First-principles data

According to GGA-PBEsol, Sb substituting for Mg in MgVO3 (Cmcm) (25% Sb) has a net spin moment of the cell of 5 μB and a largest spin moment on one atom of 1.310 μB. According to r2SCAN meta-GGA, H substituting for O (site 3 of 3) in MgSeO4 (Pnma) (1 in 32) has a net spin moment of the cell of 1 μB and a largest spin moment on one atom of 0.328 μB. According to rVV10, a Fe_{Os} center in OsClBr3 (Cc) (1 in every 6 substituted) has a net spin moment of the cell of 16 μB and a largest spin moment on one atom of 3.631 μB. At the GGA-PBEsol level, Mo substituting for V in BiVO4 (Pnna) (1 in 8) shows a net spin moment of the cell of 1 μB and a largest spin moment on one atom of 0.218 μB. At the r2SCAN meta-GGA level, an As_{i}^{0} center in Al7NAs6 (R3) (42-site supercell) shows a net spin moment of the cell of 1.001 μB and a largest spin moment on one atom of 0.114 μB. According to DFT-LDA, Pd substituting for Sb (site 2 of 2) in GeSb2Te4 (R3m) (1 in 8) (remark: doubtful) has a net spin moment of the cell of 0.013 μB and a largest spin moment on one atom of 0.003 μB. At the r²SCAN+D4 level, a Ca_{i}^{0} center in CaPS3 (R-3) (40-site supercell) (remark: doubtful: the moment doesn't fit the electron count, so bands are partly filled on this k-mesh) shows a net spin moment of the cell of 1.109 μB and a largest spin moment on one atom of 0.027 μB. At the LDA+U level, a Ni_{Al} center in rhombohedral LaAlO3 (R-3c) (25% Ni-doped) shows a net spin moment of the cell of 1 μB and a largest spin moment on one atom of 1.194 μB. According to HSE06 hybrid DFT, a Bi_{Ca} center in ordered Sr0.75Ca0.25F2 (I4/mmm) (1 in every 4 substituted) has a net spin moment of the cell of 1 μB and a largest spin moment on one atom of 0.345 μB. According to GGA-PBEsol, a neutral V vacancy in VSbO5 (C2/c) (28-atom cell) has a net spin moment of the cell of 3 μB and a largest spin moment on one atom of 0.701 μB. According to PBEsol+SOC, a vanadium dopant on a Sb site in Sb2Se2Te (R-3m) (1 in every 14 substituted) has a net spin moment of the cell of 1.999 μB, a largest spin moment on one atom of 2.012 μB and a largest orbital moment on one atom, in size of 0.072 μB. According to BEEF-vdW, a neutral F interstitial in KBa2O6I (R-3) (30-atom cell) has a net spin moment of the cell of 0.999 μB and a largest spin moment on one atom of 0.442 μB.